| Formula | Theory | Remark | Result |
|---|---|---|---|
| the gas-phase reaction CH3C(CH3)NH → CH3C(CH3)N + H | CCSD(T)//PBE0-D3(BJ) | not checked against measurements | reaction enthalpy at 298 K 376.6 kJ/mol |
| the gas-phase dissociation WO2F → WO2 + F | r2SCAN-D4//ωB97X-D3(BJ) | not checked against measurements | bond dissociation energy at 0 K 6.36 eV |